Task: estimate the r2SCAN+rVV10 result for a surface O atom (bonded to Sn, and to Sn of the adsorbate; 0.1 Å above the adsorbate-free surface's top heavy atom) beside the adsorbed product of the step O-H* + O-Sn(NMe2)3* → (O)2Sn(NMe2)2* + HNMe2 (earlier: Sn(NMe2)4 binds at O-H and loses NMe2 as HNMe2) on hydroxylated rutile SnO2(110) with 4.7 terminal and 4.7 bridging OH per nm² (adsorbed at a surface density of 0.78 × 10¹⁴ per cm²) (remark: the product may have lower forms).
Answer: d(O–Sn) 2.02 Å and r(O_surf–Sn_ads) 1.93 Å